Calculated properties

r2SCAN gives rhombohedral Nb3W5 (R3m) a bulk modulus of 264 GPa.
RPBE gives the (111) surface plane of cubic N6Ta3Zr (Ia-3) (slab: large) an adsorption energy of H by RPBE of -0.307 eV.
r²SCAN+rVV10 predicts that trigonal AlC2Zr3 (P-3m1) has a bulk modulus of 148 GPa.
r2SCAN gives monoclinic Mo5Nb2W5 (C2/m) a density of 13.64 g/cm³, an energy above competing phases of 10 meV/atom, a cohesive energy of 6.80 eV/atom and a states at Fermi level of 0.43 per eV per atom.